First-principles data

At the DFT (PBEsol) level, the (110) surface of GaAlSb2 (space group Pca21) (10.6 Å film) shows a surface energy per unit area of 0.72 J/m^2.

According to hybrid DFT (HSE06), a neutral O vacancy (site 1 of 2) in Ba2LaFe3O9 (space group P-3m1) (45-atom cell, from the pure elements) (remark: doubtful: it includes the strain energy of another functional's geometry) has an E_f of 0.10 eV.

According to DFT (r2SCAN), a neutral vacancy on the Rh sublattice in layered LiRhO2 (space group R-3m, rhombohedral) (28-atom simulation cell) has a total spin magnetic moment of the cell of 3 Bohr magnetons and a largest single-site spin moment (m_max) of 0.273 Bohr magnetons.

At the optPBE-vdW level, neutral antisite Rh on the Te sublattice (site 1 of 2) in La4RhPtTe2 (space group P2/m, monoclinic) (32-atom simulation cell) shows a mean density of states in a window of roughly ±0.4 eV centred on E_F of 0.637 states/eV per atom.